Within r²SCAN+rVV10 with HSE06 band edges, Fm-3m LaH2(110) on I4/mmm Tb2O2Te(103) (remark: this method failed a lab check: a barrier's change between two metals on one substrate; 4f levels left out) is found to have an electron barrier of 0.10 eV and a hole barrier of 1.67 eV.
Pnma PtSi(100) on top of I4/mmm Hf3Te2(001) was studied in r²SCAN+rVV10, where its work of separation equals 0.54 J/m², its shortest distance across equals 2.99 Å and its contact potential equals 0.97 eV.
Within r2SCAN, Be substituting for Ge or Si at the Si/Si0.75Ge0.25(001) interface (1.66×10¹⁴/cm²) (remark: the alloy is an ordered stand-in) is found to have an energy relative to the main interface site (in place of Si, in the first atomic layer of Si0.75Ge0.25) of 0.07 eV and an energy relative to the main interface site (in place of Si, in the interior of Si) of 0.29 eV.
R-3m BaNiF6(11-20) on top of P-4m2 AlInP2(100) [zincblende (110)] was studied in r²SCAN+rVV10, where its work of separation equals 1.00 J/m², its shortest distance across equals 1.63 Å and its interface dipole equals 1.57 eV.
Within a dielectric-dependent hybrid + spin-orbit coupling, La0.5Bi0.5Sc0.5In0.5O3/Ba0.5Ca0.5Hf0.5Sn0.5O3 on Ba0.5Ca0.5Hf0.5Sn0.5O3(001) is found to have a hole barrier from the first layer into the second of 1.479 eV, a calculated first layer's gap of 4.028 eV and a calculated second layer's gap of 6.574 eV.
Within r²SCAN+rVV10, P6/mmm LaGa2(0001) on top of P6_3/mcm Ti5Si3(0001) is found to have a work of separation of 3.36 J/m², a shortest distance across of 2.56 Å and a contact potential of 1.42 eV.
P63/mmc ZrNi3(10-11) on Fm-3m BaSe(100) was studied in r²SCAN+rVV10 with HSE06 band edges (remark: this method failed a lab check: a barrier's change between two metals on one substrate), where its electron barrier equals 0.49 eV and its hole barrier equals 2.18 eV.
PdTi on a-Al2O3 was studied in r2SCAN (remark: a learned potential made the glass), where its work function of the parted electrode equals 3.762 eV and its unrelaxed work of separation equals 2.314 J/m².